Computed values

With DFT-PBEsol, we obtain for a neutral Al vacancy in InAlN2 (P3m1) (under +1.6% of biaxial strain in the (0001) plane (on the ordered crystal's own axes), 36-atom cell) a net magnetic moment of the simulation cell (spin only) of 2.96 Bohr magnetons.

With RPBE, we obtain for the (010) facet of TaW (Cmmm, no. 65) (d_slab = 9.3 Å) (remark: doubtful: it includes the strain energy of another functional's geometry) a γ_surf of 2.53 J/m^2.

Calculations on the (001) facet of CoCu2 (I4/mmm, no. 139) (d_slab = 22.0 Å) with MEAM (force field) yield a γ_surf of 1.39 J/m^2.

Calculations on the (11-20) facet of WZ InP (d_slab = 6.3 Å) with DFT-r2SCAN yield a γ_surf of 0.70 J/m^2. Experiment gives InP (F-43m) a surface energy of 0.86 J/m² ((110) face, fracture surface energy).

With DFT (LDA), we obtain for S substituting for P (site 2 of 3) in Al4P3As (R3m) (1 in 12) (remark: doubtful) a net magnetic moment of the simulation cell (spin only) of 0.124 Bohr magnetons and a highest spin moment of any atom of 0.004 Bohr magnetons.

Calculations on a two-dimensional structure of PtPdSe2S2 (Pc, no. 7) (1 monolayer) with GLLB-SC yield a m_h* (harmonic average over directions) of 0.849 mₑ.

Calculations on a sheet of Al2TaNbTe8 with DFT-PBEsol yield a density of states within about 0.4 eV of the Fermi energy of 0.396 states/eV per atom and an E_mix (reference: AlNbTe4 and AlTaTe4 sheets of the same type) of -0.319 meV per atom.

Calculations on a S_N center in B3P2N (Cmc21, no. 36) (on 1 of 8 sublattice sites) with DFT (LDA) yield a calculated largest E_g near the Fermi energy of 1.491 eV and a calculated highest occupied to lowest unoccupied eigenvalue gap of 0.000 eV.

Calculations on a sheet of BiSbTe3 (P2/m) (3 layers) with DFT (LDA) yield an ionization potential of 4.80 eV.

With EAM (force field), we obtain for the (111) surface of Ag (Fm-3m) (4.7 Å film) a γ_surf of 0.61 J/m^2. In the lab, Ag (Fm-3m) shows a mean surface energy of 1.14 J/m².

Calculations on the (001) facet of tetragonal WSi2 (I4/mmm, no. 139) (d_slab = 15.7 Å) with DFT-PBE yield a γ_surf of 2.49 J/m^2.

With optB88-vdW, we obtain for NbW2MoSe8 (P-6m2, no. 187) a density of states within about 0.4 eV of the Fermi energy of 0.241 states/eV per atom.

Calculations on a two-dimensional structure of Hf3Zr2S10 (C2/m, no. 12) (1 monolayer) with PET-MAD-S 1.6+D3(BJ) (machine-learned potential) yield a cleavage energy E_cl of 0.34 J/m^2.

Calculations on a neutral V_La center in hexagonal La2O3 (+1.5% biaxial strain in the (0001) plane, 30-atom supercell) with DFT-PBEsol yield a net magnetic moment of the simulation cell (spin only) of 3 Bohr magnetons and a highest spin moment of any atom of 0.304 Bohr magnetons.

With DFT-PBEsol, we obtain for the (100) facet of HfTiGe2Si2 (C2, no. 5) (d_slab = 6.5 Å) a density of states within about 0.2 eV of the Fermi energy of 0.584 states/eV per atom.

Calculations on ScAl3O6 (Cm) with MACE-MPA-0 (machine-learned potential) yield a V/N of 9.9 A^3/atom.